Formula & Space group & Case & Method & r_min(F–Hf), charge state q = +3 [angstrom] \\
\hline
HfO2 & P4_2/nmc, #137 & point defect F_i & r2SCAN meta-GGA & 2.01 \\